Simulation summary

Calculations on perovskite-type KNbO₃ ((111) film at +2% biaxial strain, space group Cm) with LDA (remark: not checked against measurements) yield a strain energy relative to the stress-free cell of 45.6 meV per formula unit and a mean in-plane stress (positive if tensile) of 5.7 GPa.